{"formula": "CH3CH2CHC(a) → CH3CHCHC(a) + H(a) on the Si-terminated (111) face of CoSi2", "xc": "rev-vdW-DF2", "remark": "not checked against measurements", "reaction energy (each species adsorbed separately) [eV]": 0.05}
{"formula": "hydrogen incorporated interstitially at a Σ = 5 symmetric tilt boundary ((210) boundary plane, [001] rotation axis) in NiAl with the CsCl structure", "case": "2.73 solute atoms/nm²", "xc": "r²SCAN + Landauer transport", "remark": "this method missed its lab check on pure metals' clean boundaries; may not be converged", "specific resistance added to the clean boundary's [fΩ m²]": 0.043, "specific resistance [fΩ m²]": 0.860, "mean electron reflection probability [%]": 46.7, "Landauer conductance per area [×10¹⁵ S/m²]": 0.5430}